DFT results

Calculations on bis(cyclopentadienyl)ruthenium adsorbed on a full inhibitor layer of butylphosphonic acid (bound by BuPO3H2 + OH* → PC4H10O3* + H2O; 3.4 per nm²) on amorphous SiO2 surface bearing 4.1 OH groups per nm² (1.45 nm² cell) with r2SCAN+rVV10 (remark: not checked against measurements; one patch of a glass that a learned potential made; the slab has a lower form) yield an adsorption energy for molecular (undissociated) adsorption, negative if favourable of -0.81 eV.